Computed values

single Br_Si substitution 5.4 Å below the Si-terminated (021) surface of C49-TiSi<sub>2</sub>, a<c<b cell choice by r2SCAN+rVV10 on rescaled rev-vdW-DF2 geometries (remark: the same calculation in rev-vdW-DF2 missed its lab check on pure metals; the real surface would probably be partly covered by its own adatoms) → substitutional formation energy E<sub>f</sub> (μ_Br from gaseous HBr minus 1/2 H<sub>2</sub>, μ_Si from bulk solid Si) 3.08 eV
amorphous Ga-Zn oxide (Ga:Zn = 1:1), O atom (bonded to 2 Ga and 1 Zn; 3.16 Å from the defect) at an O vacancy (charge +2; the missing O was bonded to 2 Ga and 1 Zn; nearest metals Ga at 2.0 Å, Ga at 2.1 Å, Zn at 2.1 Å, Ga at 2.2 Å and Ga at 3.2 Å) by HSE06 on r2SCAN geometries (remark: such values missed their lab check; a learned potential made the glass; includes a lasting rearrangement of the glass) → C_Q(¹⁷O) 5.28 MHz
AuAl2 [Fm-3m], Os migration by the vacancy mechanism, on Al's site, paired with a vacancy of Al by PBEsol on r2SCAN geometries (remark: the same calculation in r2SCAN missed its lab check) → activation energy of diffusion at a fixed vacancy concentration 0.81 eV
polar orthorhombic (Pca21) Hf<sub>0.5</sub>Zr<sub>0.5</sub>O<sub>2</sub> with La on 6.25% of the cation sites and H on 3.12% of the anion sites, zero external stress, random alloy modelled by one Hf<sub>15</sub>Zr<sub>15</sub>La<sub>2</sub>O<sub>62</sub>H<sub>2</sub> SQS by r2SCAN+rVV10 → Bader charge of La (average) 2.12 e, Bader charge of Hf (average) 2.72 e, Bader charge of Zr (average) 2.68 e, Bader charge of O (average) -1.35 e, Bader charge of H (average) -0.63 e
In-Zn-O in the amorphous phase (In:Zn at. ratio 1:5), O atom (of those within 4 Å) whose 1s level changes most at an O vacancy (charge +2) by r2SCAN ΔSCF (remark: not checked against measurements; a learned potential made the glass; without the cell's charged background, about 0.2 eV higher per unit of positive charge; some sites aren't minima in HSE06; some sites include a lasting rearrangement of the glass) → average O 1s binding energy shift of 25 sites with respect to the O average in the defect-free film 0.33 eV, E<sub>b</sub>(O 1s, lowest of 25 sites) − E<sub>b</sub>(O 1s, defect-free film mean) -0.67 eV, O 1s chemical shift with respect to the average O 1s binding energy in the defect-free film, highest of 25 sites 0.87 eV, mean core-level binding-energy shift ΔE<sub>B</sub> of O 1s (3 sites bonded to 2 In and 2 Zn, zero at the O average of the defect-free film) 0.13 eV, mean core-level binding-energy shift ΔE<sub>B</sub> of O 1s (11 sites bonded to 1 In and 3 Zn, zero at the O average of the defect-free film) 0.34 eV, average O 1s binding energy shift of the 9 O atoms coordinated by 4 Zn, with respect to the O average in the defect-free film 0.36 eV
Ge diffusion along the coincidence interface of Cu(111) with Si-terminated 3C-SiC(111), matched at 13:9 surface cells, rotated by 13.9°, SiC strained by -1.4% and -1.4% by r2SCAN meta-GGA (remark: this method missed its lab check; an idealized interface) → activation energy for diffusion along [-101] (including any defect formation energy) 1.89 eV, activation energy for diffusion along [1-21] (including any defect formation energy) 1.89 eV, activation energy difference relative to bulk diffusion, along the easiest direction 0.14 eV, difference between grain-boundary and bulk activation energies plus segregation energy (lowest-barrier direction) -0.31 eV
CF<sub>2</sub>C(O)CHC(CF)O adsorbed on Al/Cu-terminated η2-CuAl(001) (axes b < c < a) by optB88-vdW//rev-vdW-DF2 (remark: the same calculation in rev-vdW-DF2 missed its lab check) → energy of formation from H<sub>2</sub>O(g), CH<sub>4</sub>(g), HF(g) and H<sub>2</sub>(g) 6.67 eV
reaction Ru(CH2CHCHCH2)(PhEt)* → Ru(CH2CHCHCH2)* + PhEt* on Ru(0001) precovered with 10.1 H per nm², 1.59 nm² cell, PhEt: ethylbenzene by optB88-vdW//rev-vdW-DF2 (remark: the same calculation in rev-vdW-DF2 missed its lab check on clean surfaces' barriers; the search may have missed a lower arrangement of the layer; the clean surface was searched harder than the layer) → transition-state destabilization relative to the clean surface, both energies referenced to the gas (positive = less stable) 0.53 eV